{"formula": "clean (111) surface of iridium", "case": "surface Ir atom (bonded to 9 Ir, and to As of the adsorbate; 0.1 Å above the adsorbate-free surface's top heavy atom) beside reacted AsH3 (split into As (on Ir) and 3 × H (on Ir)), at a coverage of 0.98/nm²", "xc": "r2SCAN+rVV10", "remark": "other products may be lower", "shortest bond length Ir-Ir [Å]": 2.68, "longest bond length Ir-Ir [Å]": 2.77, "bond length Ir-As (to the adsorbate) [Å]": 2.41}
{"formula": "the aqueous cleavage of the Si-C bond of Si(CH2SiH3)F2-CH2SiH3 (a cluster model of SiC or SiCO) by acid hydrolysis with H3O⁺", "case": "3 further explicit waters, etchant at 1 mol/L, direct path with no adduct", "xc": "ωB97M-V/SMD//B3LYP-D4", "remark": "this method missed its lab check; probably too high, as the hydronium must stay beside the bond", "electronic energy of the reactant complex relative to the separated reactants [kJ/mol]": -23.4, "electronic energy of the first transition state relative to the separated reactants (H transfer) [kJ/mol]": 130.6, "electronic energy of the intermediate relative to the separated reactants (with the bond whole) [kJ/mol]": 126.3, "electronic energy of the second transition state relative to the separated reactants (Si-O forms, Si-C breaks and H transfer) [kJ/mol]": 134.3, "electronic energy of the product complex relative to the separated reactants [kJ/mol]": -101.1}